Simulation summary

| compound | case | theory | net spin on all the Bi atoms [electrons] | net spin on all the Hf atoms [electrons] | net spin on all the O atoms [electrons] | net spin on all the Si atoms [electrons] |
|---|---|---|---|---|---|---|
| hafnon (hafnium(IV) silicate) | bismuth substitutional on hafnium, charge state 0, S = 1/2, approximately D2d symmetry | PBEsol on HSE06 geometries | 0.23 | 0.00 | 0.74 | 0.03 |